DFT results

DFT-PBEsol gives a neutral Lu antisite on the Ba site (Lu_Ba) in Ba₂LuNbO₆ in #225 (supercell of 30 atoms) (remark: doubtful) a total spin moment per cell of 0.059 μB and a largest atomic spin magnetic moment of 0.020 μB.

PBE+D3(BJ) gives Mg substituting for Al (Mg_Al) in InAlO₃ in #194 (1 of 6 replaced) a total spin moment per cell of 0.987 μB and a largest atomic spin magnetic moment of 0.123 μB.

DFT-PBE predicts that Zn substituting for Ga (Zn_Ga) (site 2 of 2) in ScGa₂AlO₆ in #146 (1 of 8 replaced) has a total spin moment per cell of 0.999 μB and a largest atomic spin magnetic moment of 0.109 μB.

DFT (LDA) predicts that a neutral In vacancy (V_In) (site 3 of 3) in In₃AlO₆ in #146 (supercell of 40 atoms) has a total spin moment per cell of 2.999 μB and a largest atomic spin magnetic moment of 0.296 μB.

DFT (LDA) predicts that Bi substituting for Sn (Bi_Sn) (site 1 of 3) in SnSiC₂ in #156 (1 of 9 replaced) (remark: doubtful) has a total spin moment per cell of 0.007 μB and a largest atomic spin magnetic moment of 0.001 μB.

HSE06+D3(BJ) gives Se substituting for As in a sheet of As (under +2% of biaxial strain in its plane, 1 in 32) (remark: doubtful) a total spin moment per cell of 1 μB.

RPBE gives Ti substituting for Al (Ti_Al) in Li₂GaAlO₄ in #20 (doped with 25% titanium) (remark: doubtful) a total spin moment per cell of 0.926 μB.

DFT (LDA) predicts that O substituting for N (O_N) (site 1 of 2) in AsPN₂F₄ in #8 (1 of 6 replaced) has a total spin moment per cell of 1 μB and a largest atomic spin magnetic moment of 0.200 μB.

DFT (r2SCAN) predicts that S substituting for N (site 4 of 6) in Al3B5N8 in Cm (1 in 16) has a total spin moment per cell of 1 μB and a largest atomic spin magnetic moment of 0.234 μB.

vdW-DF-cx predicts that W substituting for vanadium (W_V) in GaVC₂ in #160 (1 of 7 replaced) (remark: doubtful) has a total spin moment per cell of 0.003 μB and a largest atomic spin magnetic moment of 0.001 μB.

DFT (LDA) gives a neutral Al vacancy (V_Al) in Ga₃AlO₆ in #146 (supercell of 40 atoms) a total spin moment per cell of 3 μB and a largest atomic spin magnetic moment of 0.418 μB.

PBE+D3(BJ) predicts that a neutral Ga vacancy (V_Ga) in In₅GaAs₅Sb in #156 (supercell of 48 atoms) (remark: doubtful) has a total spin moment per cell of 0.961 μB.